[r2SCAN] MoAl3 in Immm, No. 71: theoretical E_gap = 0.0 eV [experimental value: MoAl3 (phase not stated): band gap = 0 eV (metallic, no gap)]
[GW (G0W0@r2SCAN)] Cs2NaLaP2 in Ibam, No. 72, start: r²SCAN: theoretical E_gap = 2.3 eV
[HSE06] ZnBe2N2 in R-3m: theoretical E_gap = 1.7 eV
[DD-r2SCANH with spin-orbit coupling] La3As2O7Br in P42/mnm, No. 136: theoretical E_gap = 5.3 eV
[HSE06] PbBiTe2Br in R3m: theoretical E_gap = 1.7 eV
[PBE] RbTlSe2 in I-42d: theoretical E_gap = 0.6 eV
[GW (G0W0@r2SCAN)] thallium bismuth telluride in R-3m, No. 166, start: r²SCAN: theoretical E_gap = 0.8 eV
[HSE06] LaHI2 in P63/mmc, No. 194: theoretical E_gap = 4.0 eV
[PBE] TlIn3Cl4 in Pm-3m, No. 221: theoretical E_gap = 1.6 eV
[HSE06] BaHgGeS4 in Ama2: theoretical E_gap = 3.0 eV
[r2SCAN+rVV10] BiAuS2 in P21/m, No. 11: theoretical E_gap = 1.1 eV
[r2SCAN+U] Cs2NiVF6 in Fm-3m, No. 225: theoretical E_gap = 1.8 eV
[r2SCAN] Nb2MoBe2 in P4/mbm: theoretical E_gap = 0.0 eV
[HSE06] CsTlBaTe3 in Cmcm, No. 63: theoretical E_gap = 1.0 eV
[HSE06] K3Ta3O6(BO3)2 in P-62m: theoretical E_gap = 4.2 eV [experimental value: band gap = 4.0 eV (powder, polymerisable complex gel synthesis)]
[r2SCAN] NbVMoO8 in P1, No. 1: theoretical E_gap = 1.8 eV